formula, symmetry, case, functional, formation energy [eV]
InGa3N4, #156, "neutral In vacancy (V_In), pure-element reservoirs, 32-atom supercell", PBEsol, 5.75